Calculated properties

At the r2SCAN+rVV10 shifted to the HSE06 gap level, InScTe3Zn [Pnma, no. 62] shows an a-axis refractive index at 589 nm of 4.46, a refractive index along the b axis at 589 nm of 4.38 and a c-axis refractive index at 589 nm of 4.16.
At the r2SCAN+rVV10 shifted to the HSE06 gap level, CsPtRbS2 [Imm2, no. 44] shows an a-axis refractive index at 589 nm of 2.77, a refractive index along the b axis at 589 nm of 2.36 and a c-axis refractive index at 589 nm of 2.10.
According to r2SCAN+U shifted to the HSE06 gap, Ca2MnO6Ti [I4/m, no. 87] has an ordinary refractive index at 589 nm of 2.48 and a c-axis refractive index at 589 nm of 2.44.
According to r2SCAN+rVV10 shifted to the HSE06 gap, Fr3RbNa2Bi2 [P3m1] has an ordinary refractive index at 589 nm of 2.55 and a c-axis refractive index at 589 nm of 3.00.
At the r2SCAN+rVV10 shifted to the HSE06 gap level, HgIInS [P3m1, no. 156] shows an ordinary refractive index at 589 nm of 2.71 and a c-axis refractive index at 589 nm of 3.15.
According to r2SCAN+rVV10 shifted to the HSE06 gap, BaSr2As4 [Fdd2] has an a-axis refractive index at 589 nm of 4.48, a refractive index along the b axis at 589 nm of 3.36 and a c-axis refractive index at 589 nm of 3.19.
According to r2SCAN+rVV10 shifted to the HSE06 gap, C8H15B9O2Ru [P21, no. 4] has a refractive index along the b axis at 589 nm of 1.89, a refractive index n for 589 nm light polarised nearly normal to the b–c plane of 1.91 and a RI at 589 nm (5° from the c axis) of 2.03.
According to r2SCAN+rVV10 shifted to the HSE06 gap, C18H15NO3 [P-1, no. 2] has a refractive index n at 27° from [100] (λ = 589 nm) of 1.56, an index of refraction at 589 nm along a principal axis tilted 20° from b of 2.00 and a RI at 589 nm (43° from the c axis) of 2.15.
According to r2SCAN+rVV10 shifted to the HSE06 gap, C16H14CoN2O5 [P-1, no. 2] has a RI at 589 nm (13° from the c axis) of 1.58, an index of refraction at 589 nm along a principal axis tilted 13° from b of 1.89 and a refractive index n at 35° from [100] (λ = 589 nm) of 2.01.
At the r2SCAN+rVV10 shifted to the HSE06 gap level, C9H10N2O [P-1] shows a refractive index n at 22° from [100] (λ = 589 nm) of 1.58, an index of refraction at 589 nm along a principal axis tilted 9° from b of 1.94 and a RI at 589 nm (57° from the c axis) of 2.13.
At the r2SCAN+rVV10 shifted to the HSE06 gap level, AgBr6K [P-1, no. 2] shows a RI at 589 nm (54° from the c axis) of 1.77, an index of refraction at 589 nm along a principal axis tilted 35° from b of 1.89 and a RI at 589 nm (37° from the c axis) of 4.00.
According to r2SCAN+rVV10 shifted to the HSE06 gap, YInSe3 [R3m] has an ordinary refractive index at 589 nm of 2.77 and a c-axis refractive index at 589 nm of 2.96.
According to r2SCAN+U shifted to the HSE06 gap, CrK3O9W2 [P-3m1, no. 164] has an ordinary refractive index at 589 nm of 2.37 and a c-axis refractive index at 589 nm of 2.35.
At the r2SCAN shifted to the HSE06 gap+SOC level, SrPbSiS4 [P21/m] shows a refractive index n at 4° from [100] (λ = 589 nm) of 2.58, a refractive index along the b axis at 589 nm of 2.71 and a refractive index (589 nm, nearly ⊥ ab plane) of 2.72.
At the r2SCAN shifted to the HSE06 gap level, Na2CdUS4 [P2/m] shows a RI at 589 nm (37° from the c axis) of 2.17, a refractive index n at 17° from [100] (λ = 589 nm) of 2.32 and a refractive index along the b axis at 589 nm of 2.45.
At the r2SCAN shifted to the HSE06 gap level, AgGeInS4 [I-4, no. 82] shows an ordinary refractive index at 589 nm of 2.62 and a c-axis refractive index at 589 nm of 2.57.
According to r2SCAN+U shifted to the HSE06 gap, Br6GaKU [P-31c, no. 163] has an ordinary refractive index at 589 nm of 1.92 and a c-axis refractive index at 589 nm of 1.83.
According to r2SCAN+rVV10 shifted to the HSE06 gap, C14H14Cl2N4Zn [P21, no. 4] has a refractive index n at 16° from [100] (λ = 589 nm) of 1.71, a refractive index along the b axis at 589 nm of 1.79 and a RI at 589 nm (22° from the c axis) of 1.86.
At the r2SCAN+U shifted to the HSE06 gap level, Li3Ni3IO8 [R-3m] shows an ordinary refractive index at 589 nm of 1.96 and a c-axis refractive index at 589 nm of 1.86.
According to r2SCAN shifted to the HSE06 gap, yavapaiite-type BaO8P2Zr has a refractive index along the b axis at 589 nm of 1.67, a refractive index n at 36° from [100] (λ = 589 nm) of 1.69 and a RI at 589 nm (40° from the c axis) of 1.72.
According to r2SCAN shifted to the HSE06 gap+SOC, GeSb2Se4 [R-3m, no. 166] has an ordinary refractive index at 589 nm of 5.26 and a c-axis refractive index at 589 nm of 6.73.
According to r2SCAN+rVV10 shifted to the HSE06 gap, C6H11NO4 [C2] has a n(589 nm, E ⊥ ab) of 1.56, a refractive index along the b axis at 589 nm of 1.59 and an a-axis refractive index at 589 nm of 1.63.
According to r2SCAN+U shifted to the HSE06 gap, CoCs2LiO4 [Fddd, no. 70] has an a-axis refractive index at 589 nm of 2.23, a refractive index along the b axis at 589 nm of 2.10 and a c-axis refractive index at 589 nm of 1.87.
According to r2SCAN shifted to the HSE06 gap, CuH6O6Sr2 [P21/c, no. 14] has a refractive index n at 19° from [100] (λ = 589 nm) of 1.67, a refractive index along the b axis at 589 nm of 1.68 and a RI at 589 nm (15° from the c axis) of 1.70.
According to r2SCAN shifted to the HSE06 gap+SOC, HgI4Pb2 [R-3m, no. 166] has an ordinary refractive index at 589 nm of 3.05 and a c-axis refractive index at 589 nm of 3.03.
At the r2SCAN shifted to the HSE06 gap level, F6Hg3S2Zr [P-3m1, no. 164] shows an ordinary refractive index at 589 nm of 2.01 and a c-axis refractive index at 589 nm of 1.86.
At the r2SCAN+rVV10 shifted to the HSE06 gap level, C4H11GaN2S2 [P21/c, no. 14] shows a refractive index (589 nm, nearly ⊥ ab plane) of 1.85, a refractive index along the b axis at 589 nm of 1.88 and a refractive index n at 6° from [100] (λ = 589 nm) of 1.94.
At the r2SCAN+rVV10 shifted to the HSE06 gap level, K3AuS2 [R-3c] shows an ordinary refractive index at 589 nm of 1.86 and a c-axis refractive index at 589 nm of 2.23.
At the r2SCAN+rVV10 shifted to the HSE06 gap level, Tl2ScInBr6 [R-3] shows an ordinary refractive index at 589 nm of 2.28 and a c-axis refractive index at 589 nm of 2.21.
According to r2SCAN+U+rVV10 shifted to the HSE06 gap, Cl6KSrV [P-31c, no. 163] has an ordinary refractive index at 589 nm of 1.72 and a c-axis refractive index at 589 nm of 1.70.
At the r2SCAN+rVV10 shifted to the HSE06 gap level, GdScBr6 [C2] shows a refractive index (589 nm, nearly ⊥ ab plane) of 1.95, a refractive index n at 3° from [100] (λ = 589 nm) of 2.00 and a refractive index along the b axis at 589 nm of 2.00.
At the r2SCAN+U shifted to the HSE06 gap level, F6MnV [P-1, no. 2] shows an index of refraction at 589 nm along a principal axis tilted 45° from b of 1.66, a refractive index n at 36° from [100] (λ = 589 nm) of 1.88 and an index of refraction at 589 nm along a principal axis tilted 47° from b of 2.01.